DFT results

## MnSb2Ti5 (1 1 0) surface (space group I4/mcm)
DFT (r2SCAN) results
surface energy: 1.2 J/m^2

## AgGaSe4Zn2 (space group I-42m)
DFT (r2SCAN) results
a-axis lattice thermal conductivity at 300 K (r2SCAN, phonon BTE): 3.20 W/mK
lattice thermal conductivity along the b axis at 300 K (BTE, r2SCAN): 3.20 W/mK
lattice thermal conductivity along the c axis at 300 K (BTE, r2SCAN): 3.00 W/mK
thermal-conductivity-weighted median phonon mean free path at 300 K from r2SCAN BTE calculations: 68.2 nm
isotopically pure average lattice thermal conductivity at 300 K (r2SCAN, BTE): 3.17 W/mK
4ph scattering rate Γ_4ph normalised by the total rate for heat-carrying modes at 300 K (BTE with r2SCAN force constants): 21.0 %

## La3S6Y (space group R-3)
DFT (r2SCAN) results
high-frequency dielectric constant ε∞ (r2SCAN): 5.34

## ScHf (space group Pmma)
DFT (r2SCAN) results
compression modulus: 79 GPa

## Ba2OSb2Zn2 (space group P6_3/mmc)
r2SCAN+rVV10 results
ΔEf: -1.4 eV/atom

## YWN3 (space group C2/c)
DFT (r2SCAN) results
m*_DOS,e: 4.47 m₀
hole density-of-states effective mass: 1.74 m₀
smallest splitting between the lowest and next conduction bands near the conduction band minimum: 0.00 eV
m*e along the lightest axis: 1.23 m₀
largest principal value of the conduction-band effective mass tensor: 4.04 m₀
magnitude of the exchange splitting of the conduction band edge: 0.00 eV

## RbPt4O8 (space group R-3m)
hybrid DFT (HSE06) results
remark: the magnetic order is undecided
site magnetic moment (max.): 0.18 Bohr magnetons
saturation magnetization: 0.05 T
energy change from FM to the most stable non-FM ordering: 0.0 meV per magnetic atom

## scandium(III) fluoride (space group Pm-3m)
DFT (r2SCAN) results
crystal density: 2.59 g/cm3
ΔE vs. competing phases: -4235 meV/atom
E_coh: 5.90 eV/atom
experiment: density 2.53 g/cm³ (293 K), cohesive energy 5.86 eV per atom (heats of formation)

## Co21In2B6 (space group Fm-3m), (110) surface
DFT (r2SCAN) results
surface energy: 2.3 J/m^2

## AgIn5Se8 (space group P-42m)
hybrid DFT (HSE06) results
a-axis lattice thermal conductivity at 300 K (BTE, HSE06): 3.09 W/mK
phononic thermal conductivity κph parallel to the crystallographic b axis at 300 K from the BTE at the HSE06 level: 3.09 W/mK
HSE06 κph(300 K) along the crystallographic c axis from the Peierls–Boltzmann equation: 1.42 W/mK
cutoff MFP giving half of the total lattice thermal conductivity at 300 K by the BTE with the HSE06 hybrid functional: 68.6 nm
mean lattice contribution to the thermal conductivity at 300 K with all elements monoisotopic (Boltzmann equation, HSE06): 2.55 W/mK
relative contribution of four-phonon processes to the scattering of heat-carrying modes at 300 K, from the Boltzmann transport equation with HSE06: 19.0 %

## K3Nb4O12Sr (space group Im-3m)
DFT (r2SCAN) results
rms Fermi velocity: 5.31 10⁵ m/s
plasma frequency along the a axis: 2.94 eV
b-axis plasma energy ħω_p: 2.94 eV
intraband plasma frequency for c-axis polarisation: 2.94 eV

## As4Ga2SiZn (space group I-42m)
DFT (r2SCAN) results
G-modulus: 48 GPa
modulus of elasticity: 119 GPa

## BeP2Sn (space group I-42d), temperature: 300, bands: hse06, carriers: holes, doping: 19
perturbation theory (r2SCAN) results
ε_inf specified in the AMSET settings: 9.8

## InMoTi2 (space group P4/mmm)
DFT (r2SCAN) results
r2SCAN electron-phonon resistivity at 300 K in the lowest-resistivity direction, including any SOC correction: 33.70 μΩ-cm

## Pr2Nd3Se6 (space group C2/m)
r2SCAN, from the optical spectrum results
plasma frequency ωp of the free electrons: 4.07 eV

## CdTe5Zn4 (space group P3m1)
r2SCAN+rVV10 results
a-axis lattice thermal conductivity at 300 K (r2SCAN, phonon BTE): 6.91 W/mK
lattice thermal conductivity along the b axis at 300 K (BTE, r2SCAN): 6.91 W/mK
lattice thermal conductivity along the c axis at 300 K (BTE, r2SCAN): 3.95 W/mK
thermal-conductivity-weighted median phonon mean free path at 300 K from r2SCAN BTE calculations: 88.2 nm
isotopically pure average lattice thermal conductivity at 300 K (r2SCAN, BTE): 6.09 W/mK
4ph scattering rate Γ_4ph normalised by the total rate for heat-carrying modes at 300 K (BTE with r2SCAN force constants): 24.0 %

## silver(I) tellurite (1 0 0) surface (space group P2_1/c)
DFT (r2SCAN) results
ionization potential (IP): 5.2 eV

## Mg3Te4Zn (space group P-43m)
an independent-particle absorption spectrum (r2SCAN+rVV10, shifted to G0W0's gap) results
calculated absorption onset relative to the band gap: 0.02 eV
optical birefringence at 589 nm: 0.000
n(589 nm): 2.38

## S8ScY6 (space group Fm-3m)
phonons alone in r2SCAN, at 300 K results
electron MFP at 300 K from r²SCAN: 6.4 nm

## O9Sc4Sr3 (space group R3)
DFT (r2SCAN) results
ΔEf: -3.5 eV/atom

## Mn2AlSi2 (space group C2/m)
DFT (r2SCAN) results
magnetic moment per atom: 0.8 μB/atom

## CoGeS (space group P2_1/c)
DFT (r2SCAN) results
volume per atom: 14 Å³ per atom

## LiO6TaTe (space group R3)
G₀W₀@r2SCAN (with r2SCAN's spin-orbit coupling added) results
calculated spin-orbit-corrected G0W0 minimum direct gap: 5.13 eV
calculated offset of the smallest direct gap above the band gap in G0W0 with SOC: 0.29 eV

## C3HfTa2 (space group P-3m1), spin-orbit: if heavy
Ziman's formula (on r2SCAN's electron-phonon coupling, with PBEsol's spin-orbit correction) results
d ln ρe-ph/dT at T = 300 K (r2SCAN, SOC-corrected where applicable): 0.415 % per K